Crystal, Symmetry, System, Theory, Remark, Surface energy per unit area [J m-2], measured
scheelite-type LuVO4, I41/a, "(101) surface, 4.5 Å film", r2SCAN, -, 0.80, -
Al3Ga2PAs4(11-20) surface, "R3m, rhombohedral", d_slab = 4.0 Å, PET-MAD-S 1.6 (machine-learned potential), -, 0.65, -
CrAgSrTe3(010) surface, "P21/m, monoclinic", d_slab = 8.4 Å, PET-OMat-S (machine-learned potential), -, 0.41, -
BiAu2Y2(100) surface, "P4/mbm, tetragonal", d_slab = 7.9 Å, r2SCAN, -, 1.06, -
Al2Ca3O6(101) surface, "I4/mmm, tetragonal", d_slab = 3.6 Å, LDA, doubtful: it includes the strain energy of another functional's geometry, 1.20, -
AgPdSr2(110) surface, "Fm-3m, cubic", d_slab = 5.3 Å, r2SCAN, -, 0.51, -
AlZr6N(11-20) surface, "R-3, rhombohedral", d_slab = 8.4 Å, r2SCAN, -, 1.88, -
Ti2ZrHfN4(11-20) surface, "R-3m, rhombohedral", d_slab = 6.2 Å, HSE06, doubtful: it includes the strain energy of another functional's geometry, 2.90, -
Be4B(100) surface, "P4/nmm, tetragonal", d_slab = 6.7 Å, HISS, doubtful: it includes the strain energy of another functional's geometry, 2.22, -
AmRbO2F2(11-20) surface, "R-3m, rhombohedral", d_slab = 8.5 Å, r2SCAN, -, 0.38, -
SnAgScS3(010) surface, "Cmcm, orthorhombic", d_slab = 6.8 Å, MACE-MPA-0 (machine-learned potential), -, 0.11, -
SnRhY2(010) surface, "P21/m, monoclinic", d_slab = 5.8 Å, PET-MAD-S 1.6 (machine-learned potential), -, 1.28, -
Hf2Se3, P21/m, "(010) surface, 7.3 Å film", HISS, doubtful: it includes the strain energy of another functional's geometry, 0.79, -
AlCo2Ti(100) surface, "Imm2, orthorhombic", d_slab = 7.7 Å, PET-OMat-S (machine-learned potential), -, 2.34, -
IrSbTe(001) surface, "P213, cubic", d_slab = 9.6 Å, r2SCAN, -, 1.05, -
Pt2CuZn, R-3m, "(11-20) surface, 8.3 Å film", optB88-vdW, doubtful: it includes the strain energy of another functional's geometry, 1.79, -
Sr2MgZn, R3m, "(11-20) surface, 9.5 Å film", LDA, doubtful: it includes the strain energy of another functional's geometry, 0.55, -
NbIr5Ga4, P4/mmm, "(110) surface, 6.2 Å film", PBEsol, -, 2.08, -
Al5Ni3Pt2(110) surface, "P2/m, monoclinic", d_slab = 10.9 Å, r2SCAN, -, 1.93, -
In2GaAlTe4, I-42m, "(100) surface, 8.3 Å film", r2SCAN, -, 0.16, -
Al3NiCo2(11-20) surface, "P3m1, trigonal", d_slab = 8.1 Å, HSE06, doubtful: it includes the strain energy of another functional's geometry, 1.47, -
Rh4RuHf5(110) surface, "P4/mmm, tetragonal", d_slab = 7.0 Å, r2SCAN, -, 1.76, -
Al2O3(001) surface, "P21/c, monoclinic", d_slab = 5.0 Å, HSE12s, doubtful: it includes the strain energy of another functional's geometry, 0.97, Al2O3 (phase not stated): mean surface energy = 0.905 J/m² (face)
AlAg5(010) surface, "Cmmm, orthorhombic", d_slab = 18.1 Å, HISS, doubtful: it includes the strain energy of another functional's geometry, 0.93, -